According to r²SCAN+rVV10 with HSE06 band edges, Rh (111) on a CaF₂ (111) substrate has an n-type Schottky barrier height of 4.12 eV.

At the r²SCAN+rVV10 with HSE06 band edges level, Rh(111) on NaCl(001) (rock salt structure) shows an n-type Schottky barrier height of 2.96 eV.

According to r²SCAN+rVV10 with HSE06 band edges, Lu₂SiO₅ (201̄) contacted by TiSi (001) (remark: this method failed a lab check: a barrier's change between two metals on one substrate) has an n-type Schottky barrier height of 2.04 eV and a p-type Schottky barrier height of 4.48 eV.

At the r²SCAN+rVV10 with HSE06 band edges level, Cd (0001) on an YOF (0001) substrate shows an n-type Schottky barrier height of 2.62 eV.

According to r²SCAN+rVV10 with HSE06 band edges, monolayer PtS2 on Ru(11-20) (remark: the sheet didn't stay whole; this method failed a lab check: a barrier's change between two contacts, against spectra) has an n-type Schottky barrier height of 1.93 eV and a p-type Schottky barrier height of 0.725 eV.

At the r²SCAN+rVV10 with HSE06 band edges level, CdTe (110) contacted by tetragonal MoO₂ (100) (remark: this method failed a lab check: a barrier's change between two metals on one substrate) shows an n-type Schottky barrier height of 1.40 eV and a p-type Schottky barrier height of -0.113 eV.

According to r²SCAN+rVV10 with HSE06 band edges, MgO (100) contacted by Nb₂AlC (0001) (remark: this method failed a lab check: a barrier's change between two metals on one substrate) has an n-type Schottky barrier height of 2.68 eV and a p-type Schottky barrier height of 4.01 eV.

According to r²SCAN+rVV10 with HSE06 band edges, the monolayer SnSe/Pd (111) interface (remark: this method failed a lab check: a barrier's change between two contacts, against spectra) has an n-type Schottky barrier height of 0.697 eV and a p-type Schottky barrier height of 0.848 eV.